r²SCAN gives tetragonal Co1 N1 Ni2 Pd1 (P4/mmm) a reflectivity at 450 nm of 41 %, a reflectivity at 550 nm of 50 %, a reflectivity at 633 nm of 54 % and a reflectivity at 650 nm of 54 %.

r²SCAN gives tetragonal Al3 Rh1 Ru2 (P4/mmm) a reflectance dip wavelength of 570 nm and a reflectivity at the bottom of the spectral dip of 36 %.

r²SCAN predicts that the 99Ru Mössbauer spectrum of orthorhombic Rh3 Ru5 (Pmm2) has an average isomer shift relative to Ru metal of 0.01 mm/s.

r²SCAN predicts that orthorhombic Pd2 Ti1 (Immm) has an EFG tensor eigenvalue Vzz for Ti of -1.81 ×10²¹ V/m², an EFG asymmetry parameter η at the Ti site of 0.04, a magnitude of CQ(Ti) of 10.8 MHz, a frequency of the uppermost Ti NQR line of 2.32 MHz, an EFG tensor eigenvalue Vzz for Pd of -9.08 ×10²¹ V/m² and an EFG asymmetry parameter η at the Pd site of 0.54.

r²SCAN predicts that tetragonal F6 K1 Lu1 Tl2 (I4/m) has a density of 6.45 g/cm³.

r2SCAN+rVV10 shifted to the HSE06 gap predicts that monoclinic Np1 Pb1 S4 Tl2 (P2/m) has a n(0) of 2.85, a high-frequency dielectric constant ε∞ of 8.11, a 589 nm refractive index of 3.15, an optical anisotropy Δn in the long-wavelength limit of 0.061, a birefringence at a wavelength of 589 nm of 0.138 and an optical absorption edge at 1 μm⁻¹ (direct transitions only) of 1.79 eV.

HSE gives monoclinic C1 Ca1 Na3 O7 P1 (P21/m) a calculated smallest direct gap of 6.22 eV and a calculated electronic band gap Eg with SOC included of 6.20 eV.

r²SCAN predicts that tetragonal Ga2 Ir3 Nb1 (P4/mmm) has a real part of the dielectric constant at a wavelength of 633 nm of 8.1 and a dielectric loss factor ε″ at 633 nm wavelength of 25.

r2SCAN + spin-orbit coupling gives trigonal Mn3 Se4 Te2 (P3m1) a magnetic anisotropy constant K of 2.50 MJ/m³, a magnetocrystalline anisotropy energy of 1.1 meV per magnetic atom, an anisotropy field of 12 T, a magnetic hardness parameter κ of 3.35, an upper bound on (BH)_max of 56 kJ/m³ and a spin part of the magnetisation of 0.53 T.

r2SCAN+rVV10 shifted to the HSE06 gap gives orthorhombic H2 S1 Si1 (Pmmn) a n(0) of 1.89, a high-frequency dielectric constant ε∞ of 3.57, a 589 nm refractive index of 1.93, an optical anisotropy Δn in the long-wavelength limit of 0.306, a birefringence at a wavelength of 589 nm of 0.334 and a V-number of 31.

r2SCAN+rVV10 gives trigonal Sb2 Sr1 Zn2 (P-3m1) a modulus of rigidity of 17.5 GPa, a Young's modulus (Y) of 46.9 GPa, a Poisson's ratio (μ) of 0.34, a density of 5.73 g/cm³, a bulk modulus of elasticity of 49.7 GPa and an A^U of 4.3.

r²SCAN predicts that Ru2VGa (P4/mmm) has a stiffness matrix element C11 of 394 GPa, a stiffness matrix element C12 of 188 GPa, a stiffness matrix element C13 of 174 GPa, a stiffness matrix element C33 of 407 GPa, a stiffness matrix element C44 of 117 GPa and a stiffness matrix element C66 of 139 GPa.

r²SCAN predicts that tetragonal Mg2 Ni2 Rh1 Zn5 (P4/mbm) has a magnitude of CQ(Ni) of 5.09 MHz, a frequency of the uppermost Ni NQR line of 2.60 MHz, an EFG tensor eigenvalue Vzz for Rh of 1.28 ×10²¹ V/m² and an EFG asymmetry parameter η at the Rh site of 0.00.

r²SCAN gives rhombohedral F12 Tc1 Tl2 Zn3 (R-3m) an E_form of -2.4 eV atom⁻¹.

r²SCAN predicts that rhombohedral Co1 Ru3 Y2 (R-3m) has a saturation magnetic polarisation Js of 0.093 T and a degree of spin polarisation at the Fermi energy of -29 %.

r²SCAN predicts that tetragonal Au3 Sn1 Sr1 (I4mm) has a mean Bader atomic volume of strontium of 20.1 Å³, a mean Bader atomic volume of gold of 26.6 Å³ and a mean Bader atomic volume of tin of 22.3 Å³.